{"formula": "orthorhombic ScNbNi₆", "sg": "Pmm2, #25", "xc": "r2SCAN meta-GGA", "density [g cm⁻³]": 8.29, "energy above the lowest-energy combination of other phases [meV/atom]": 31, "cohesive energy of the solid [eV atom⁻¹]": 5.11, "density of states at the Fermi energy [per eV per atom]": 0.47}
{"formula": "cubic PtAlSi", "sg": "F4̄3m, #216", "xc": "DFT (PBE)", "density [g cm⁻³]": 8.33, "energy above the lowest-energy combination of other phases [meV/atom]": -32, "cohesive energy of the solid [eV atom⁻¹]": 5.24, "density of states at the Fermi energy [per eV per atom]": 0.35}
{"formula": "AgTaOCl4", "sg": "C2/m", "xc": "r²SCAN, of the electrons alone, at long wavelengths", "double refraction": 0.276, "n": 2.053}
{"formula": "tetragonal KMn₂AsS", "sg": "I4mm, #107", "xc": "r2SCAN meta-GGA", "density [g cm⁻³]": 3.71, "energy above the lowest-energy combination of other phases [meV/atom]": -20, "cohesive energy of the solid [eV atom⁻¹]": 3.56}
{"formula": "Mg2Rh3Si", "sg": "R-3m", "xc": "r2SCAN meta-GGA", "V/N [Å^3/atom]": 15.2}
{"formula": "Li3VS4", "sg": "P-43m", "xc": "HSE06 hybrid DFT", "theoretical smallest valence-to-conduction band separation at the same k-point [eV]": 3.27}
{"formula": "Nb3TeCl7", "sg": "P-3m1", "xc": "r²SCAN+rVV10 with independent particles and HSE06's gap, at long wavelengths", "zero-frequency birefringence at the independent-particle level": 0.382, "long-wavelength refractive index (IPA)": 2.58}
{"formula": "rhombohedral GaGeS", "sg": "R3̄m, #166", "xc": "r²SCAN+rVV10", "remark": "or more", "m_h* along the heaviest direction [m0]": 50}
{"formula": "monoclinic barium chlorite", "sg": "C2/m, #12", "xc": "G₀W₀@r²SCAN", "G0W0-corrected r2SCAN minimum direct band gap [eV]": 6.07, "energy difference between the lowest direct and fundamental quasiparticle gaps (G₀W₀, r²SCAN starting point) [eV]": 0.00}
{"formula": "TiB2O5", "sg": "Amm2", "xc": "r²SCAN+rVV10", "net magnetic moment μ [μ_B/atom]": 0.00}
{"formula": "CrO2H", "sg": "R-3m", "xc": "r²SCAN+U", "formation enthalpy [eV atom⁻¹]": -1.91, "expt.": "Cr2O3(H2O) (phase not stated): formation enthalpy -360 kcal/mol (298 K)"}
{"formula": "orthorhombic InSn₄", "sg": "Cmmm, #65", "xc": "r²SCAN, for the best-conducting or the mean polarisation", "first plasmon energy E_p (best-conducting or mean polarisation) [eV]": 13.27}